Q: What does LDA give for AlPd₂Pt (space group Fmmm)?
A: The volume is 14.0 Å³ per atom.

Task: estimate the LDA result for WV (space group P2₁/m).
Answer: volume 14.0 Å³ per atom

Task: estimate the PET-OMat-S (machine-learned potential) result for Sn₃GeSi₆ (space group R3m) (remark: without LO-TO splitting).
Answer: top optical phonon 452 cm⁻¹

Task: estimate the mBEEF result for copper(I) perrhenate (CuReO₄) (space group I4̄).
Answer: volume 22.8 Å³ per atom

Task: estimate the vdW-DF2 result for phosphorus(V) fluoride (PF₅) (space group P6₃/mmc) (remark: without LO-TO splitting).
Answer: top optical phonon 892 cm⁻¹

Q: What does PBEsol give for calcium tin oxide (CaSnO₃) (space group C2/m)?
A: The static permittivity is 12.4.
In experiments on CaSnO3 (Pnma), the static permittivity is 14 (ceramic).

Q: What does r²SCAN give for Ra₄S₃O (space group C2/m)?
A: The volume is 32.1 Å³ per atom.

Task: estimate the HSE06+D3(BJ) result for AsF₄ (space group P1).
Answer: volume 15.3 Å³ per atom